DFT results

compound	symmetry	case	theory	He vibrational energy ħω (lowest of three modes, frozen host lattice) [meV]	He LVM energy (middle of 3 modes, fixed host) [meV]	highest of the three localised-mode energies of helium (frozen host) [meV]
Cu	Fm-3m	interstitial He, another low site, He next to 6 Cu, 1.79 Å from the nearest ideal Cu site	r2SCAN	48	48	48